compound  case  theory  stretched W-O bond length in the TS geometry (bond breaking) [Å]  ν_imag of the transition state (magnitude, slab frozen) [cm-1]  net Bader charge of the adsorbate at the transition state [e]  ZPE(TS) − ZPE(reactant state) [eV]
the reaction WO2Cl2* → WOCl2* + O* on Si-terminated tetragonal WSi2(112) precovered with 7.2 H per nm²  1.24 nm² cell  rev-vdW-DF2  2.97  11  -2.25  -0.01